Computed values

Compound & Symmetry & System & Theory & Remark & Result \\
\hline
monoclinic YSc$_{4}$AlN$_{6}$ & #12 & neutral scandium vacancy (site 2 of 2), simulation box of 36 atoms & BEEF-vdW & doubtful & total spin moment per cell 0.939 μ_B \\
monoclinic LiCaAlN$_{2}$ & #14 & silver atom occupying a calcium lattice site, substitution level 1/8 & r²SCAN+D3(BJ)-ATM & - & total spin moment per cell 1 μ_B; largest local magnetic moment (spin contribution) 0.215 μ_B \\
Cu2O & Pn-3m & Ru substituting for Cu, 1 in 16 & r²SCAN+SOC & - & total spin moment per cell 2.98 μ_B; largest local magnetic moment (spin contribution) 1.884 μ_B; maximum absolute site-resolved orbital moment m$_{orb}$ 0.094 μ_B \\
Cr2Se2ClI & Pmm2 & Br substituting for I, 1 in 4 & DFT-LDA & - & total spin moment per cell 24 μ_B; largest local magnetic moment (spin contribution) 2.989 μ_B \\
m-lanthanum niobate & - & lutetium atom occupying a niobium lattice site, substitution level 1/4 & vdW-DF2 & - & total spin moment per cell 1.999 μ_B; largest local magnetic moment (spin contribution) 0.502 μ_B \\
monoclinic Ta$_{3}$V$_{3}$O$_{13}$ & #8 & nitrogen atom occupying an oxygen lattice site (site 12 of 13), substitution level 1/26 & DFT (PBEsol) & doubtful: it relaxed to a cell whose proportions differ from the given one's by over 8% & total spin moment per cell 7 μ_B; largest local magnetic moment (spin contribution) 1.050 μ_B \\
delafossite copper gallium oxide & - & chromium atom occupying a copper lattice site, 14.3% Cr-doped & DFT-LDA & - & total spin moment per cell 4.969 μ_B; largest local magnetic moment (spin contribution) 3.536 μ_B \\
inverse spinel cobalt orthotitanate & #74 & neutral oxygen vacancy (next to 3 Co and 1 Ti), simulation box of 28 atoms & r2SCAN meta-GGA & not the ground state & total spin moment per cell 22 μ_B; largest local magnetic moment (spin contribution) 2.622 μ_B \\
CaMg5As4 & P-3m1 & In substituting for Mg (site 1 of 3), 1 in 35 & BEEF-vdW & doubtful: the moment doesn't fit the electron count, so bands are partly filled on this k-mesh & total spin moment per cell 0.502 μ_B; largest local magnetic moment (spin contribution) 0.109 μ_B \\
rhombohedral Y$_{6}$ScGaN$_{8}$ & #166 & carbon atom occupying a nitrogen lattice site (site 2 of 4), substitution level 1/24 & r2SCAN meta-GGA & - & total spin moment per cell 1 μ_B \\
tetragonal MnRh$_{2}$S$_{4}$ & #141 & palladium atom occupying a rhodium lattice site, substitution level 1/8 & HSE06 hybrid DFT & doubtful & total spin moment per cell 0.000 μ_B; largest local magnetic moment (spin contribution) 4.380 μ_B \\
monoclinic ZrTiTe$_{4}$ & #10 & molybdenum atom occupying a zirconium lattice site, substitution level 1/4 & HSE12s & - & total spin moment per cell 2.884 μ_B; largest local magnetic moment (spin contribution) 2.402 μ_B \\
24R-silicon carbide & - & palladium atom occupying a silicon lattice site (site 6 of 8), 12.5% Pd-doped & r2SCAN meta-GGA & doubtful & total spin moment per cell 0.273 μ_B; largest local magnetic moment (spin contribution) 0.096 μ_B \\
arsenic telluride & - & chlorine atom occupying a tellurium lattice site (3-fold site) in a sheet, 8.33% Cl-doped & optPBE-vdW & doubtful: the moment doesn't fit the electron count, so bands are partly filled on this k-mesh & total spin moment per cell 0.555 μ_B; largest local magnetic moment (spin contribution) 0.038 μ_B \\
tetragonal MgCd$_{6}$ZnSe$_{8}$ & #119 & neutral cadmium vacancy, simulation box of 32 atoms & DFT (PBEsol) & doubtful: the moment doesn't fit the electron count, so bands are partly filled on this k-mesh & total spin moment per cell 0.744 μ_B; largest local magnetic moment (spin contribution) 0.110 μ_B \\
rhombohedral MgNiO$_{3}$ & #148 & neutral nickel vacancy, simulation box of 40 atoms & mBEEF & - & total spin moment per cell 4.001 μ_B; largest local magnetic moment (spin contribution) 0.685 μ_B \\